Simulation summary

## dissociation of adsorbed CH3CC into adsorbed CH2CC and H on Mo(321)
harmonic transition-state theory on r2SCAN+rVV10//rev-vdW-DF2 results
remark: the same calculation in rev-vdW-DF2 missed its lab check on barriers
log10(kf/s⁻¹) at 200 °C: 9.4
log10(kf/s⁻¹) at 300 °C: 10.0
log10(kf/s⁻¹) at 400 °C: 10.4
log10 kb (s⁻¹ per site, unit coverages) at 300 °C: 6.2

## Cl atom transfer from adsorbed TaCl4 to the Si-terminated TaSi2(10-12) surface, leaving TaCl3*
harmonic transition-state theory on RPBE//rev-vdW-DF2 results
log10(kf/s⁻¹) at 200 °C: 12.7
log10(kf/s⁻¹) at 300 °C: 12.7
log10(kf/s⁻¹) at 400 °C: 12.6

## Ir(acac)3 → Ir(CH3C(O)CC(CH3)O)(acac)2 + H (reactant and products adsorbed on Ir(211)), acac: acetylacetonate
harmonic transition-state theory on r2SCAN+rVV10//rev-vdW-DF2 results
remark: the same calculation in rev-vdW-DF2 missed its lab check on barriers
log10(kf/s⁻¹) at 200 °C: 9.2
log10(kf/s⁻¹) at 300 °C: 9.6
log10(kf/s⁻¹) at 400 °C: 10.0
log10 kb (s⁻¹ per site, unit coverages) at 300 °C: -8.0
log10 of the probability of reaction per surface impingement from the gas at 300 °C: 0.0

## CH3NC(CH2)NCH3(ads) → CH3NCCH2(ads) + CH3N(ads) on IrSi(011) with Si termination, axes b < a < c
harmonic transition-state theory on r2SCAN+rVV10//rev-vdW-DF2 results
remark: the same calculation in rev-vdW-DF2 missed its lab check on barriers
log10(kf/s⁻¹) at 200 °C: 1.7
log10(kf/s⁻¹) at 300 °C: 3.7
log10(kf/s⁻¹) at 400 °C: 5.1
log10 kb (s⁻¹ per site, unit coverages) at 300 °C: 3.9

## reaction Ru(EtCp)(dmpd)* → Ru(EtCp)* + dmpd* on Ru(0001), dmpd: 2,4-dimethylpentadienyl
harmonic transition-state theory on optB88-vdW//rev-vdW-DF2 results
remark: the same calculation in rev-vdW-DF2 missed its lab check on barriers; an adsorbed state has a lower form, perhaps behind a barrier; only an estimate, as no saddle converged
log10(kf/s⁻¹) at 200 °C: 4.6
log10(kf/s⁻¹) at 300 °C: 6.0
log10(kf/s⁻¹) at 400 °C: 7.0

## the reaction MoO2Cl2* → MoO2Cl* + Cl* on Si-terminated Mo5Si3(110)
harmonic transition-state theory on RPBE//rev-vdW-DF2 results
remark: the barrier may be too low, as DFT didn't follow the whole path; it probably has a faster way to split
log10(kf/s⁻¹) at 200 °C: 11.3
log10(kf/s⁻¹) at 300 °C: 11.7
log10(kf/s⁻¹) at 400 °C: 12.0
log10 kb (s⁻¹ per site, unit coverages) at 300 °C: 3.8
log10 of the probability of reaction per surface impingement from the gas at 300 °C: -1.8

## fragmentation of surface-bound Mo((CH3)3CNH)(NH3) into Mo(NH3) and (CH3)3CNH adsorbates on Mo/N-terminated beta-Mo2N(001)
harmonic transition-state theory on rev-vdW-DF2 results
remark: this method missed its lab check on barriers
log10(kf/s⁻¹) at 200 °C: 6.3
log10(kf/s⁻¹) at 300 °C: 7.6
log10(kf/s⁻¹) at 400 °C: 8.5
log10 kb (s⁻¹ per site, unit coverages) at 300 °C: 9.0

## dissociation of adsorbed Al(CH3)F into adsorbed Al(CH3) and F on Rh(111)
harmonic transition-state theory on optB88-vdW//rev-vdW-DF2 results
remark: the same calculation in rev-vdW-DF2 missed its lab check on barriers
log10(kf/s⁻¹) at 200 °C: -1.5
log10(kf/s⁻¹) at 300 °C: 1.2
log10(kf/s⁻¹) at 400 °C: 3.0
log10 kb (s⁻¹ per site, unit coverages) at 300 °C: 12.3

## Al(N(CH3)2)3Cl* → Al(N(CH3)2)2Cl* + N(CH3)2* on the Al-terminated RuAl(100) surface
harmonic transition-state theory on r2SCAN+rVV10//rev-vdW-DF2 results
remark: the same calculation in rev-vdW-DF2 missed its lab check on barriers
log10(kf/s⁻¹) at 200 °C: 5.9
log10(kf/s⁻¹) at 300 °C: 7.1
log10(kf/s⁻¹) at 400 °C: 7.9
log10 kb (s⁻¹ per site, unit coverages) at 300 °C: 6.1

## the reaction AlH3(N(CH3)3)* → AlH3* + N(CH3)3* on Al-terminated θ-CuAl2(001) precovered with 8.2 Cl per nm², 1.46 nm² cell
harmonic transition-state theory on RPBE//rev-vdW-DF2 results
remark: the surface itself rearranges; no saddle, and the path may rise further; may be too fast, as any rise to the separated fragments isn't counted
log10(kf/s⁻¹) at 200 °C: 6.3
log10(kf/s⁻¹) at 300 °C: 7.7
log10(kf/s⁻¹) at 400 °C: 8.7

## dissociation of adsorbed Al(N(CH3)2)F2 into adsorbed Al(N(CH3)2)F and F on Al/Ni-terminated NiAl(110)
harmonic transition-state theory on rev-vdW-DF2 results
remark: this method missed its lab check on barriers
log10(kf/s⁻¹) at 200 °C: 5.3
log10(kf/s⁻¹) at 300 °C: 6.8
log10(kf/s⁻¹) at 400 °C: 7.8
log10 kb (s⁻¹ per site, unit coverages) at 300 °C: 12.2
log10 of the probability of reaction per surface impingement from the gas at 300 °C: 0.0

## the reaction MoH2(Cp)* → MoH(Cp)* + H* on Si-terminated hexagonal MoSi2(10-11)
harmonic transition-state theory on rev-vdW-DF2 results
remark: this method missed its lab check on barriers
log10(kf/s⁻¹) at 200 °C: 10.9
log10(kf/s⁻¹) at 300 °C: 11.3
log10(kf/s⁻¹) at 400 °C: 11.6
log10 kb (s⁻¹ per site, unit coverages) at 300 °C: 9.6

## reaction Ti(Cp)* → Ti(cyclo[CCHCHCHCH])* + H* on N/Ti-terminated TiN(100)
harmonic transition-state theory on rev-vdW-DF2 results
remark: this method missed its lab check on barriers
log10(kf/s⁻¹) at 200 °C: -1.5
log10(kf/s⁻¹) at 300 °C: 0.9
log10(kf/s⁻¹) at 400 °C: 2.6
log10 kb (s⁻¹ per site, unit coverages) at 300 °C: 8.4

## the reaction cyclo[CH(SiCl2)CHCHCHCH]* → cyclo[CH(SiCl)CHCHCHCH]* + Cl* on Co/Si-terminated CoSi2(110)
harmonic transition-state theory on optB88-vdW//rev-vdW-DF2 results
remark: the same calculation in rev-vdW-DF2 missed its lab check on barriers
log10(kf/s⁻¹) at 200 °C: 10.5
log10(kf/s⁻¹) at 300 °C: 11.0
log10(kf/s⁻¹) at 400 °C: 11.4
log10 kb (s⁻¹ per site, unit coverages) at 300 °C: 13.1

## reaction RhCp(CO)* → Rh(Cp)* + CO* on Si-terminated MnP-type RhSi(011) (axes b < a < c)
harmonic transition-state theory on RPBE//rev-vdW-DF2 results
log10(kf/s⁻¹) at 200 °C: 12.8
log10(kf/s⁻¹) at 300 °C: 12.7
log10(kf/s⁻¹) at 400 °C: 12.7
log10 kb (s⁻¹ per site, unit coverages) at 300 °C: 10.4

## SiCl3OCH(CH3)2_ads → SiCl2OCH(CH3)2_ads + Cl_ads on silicon-terminated TiSi2(111) with the C54 structure
harmonic transition-state theory on optB88-vdW//rev-vdW-DF2 results
remark: the same calculation in rev-vdW-DF2 missed its lab check on barriers
log10(kf/s⁻¹) at 200 °C: 4.6
log10(kf/s⁻¹) at 300 °C: 6.0
log10(kf/s⁻¹) at 400 °C: 7.0
log10 kb (s⁻¹ per site, unit coverages) at 300 °C: 0.3
log10 of the probability of reaction per surface impingement from the gas at 300 °C: -5.4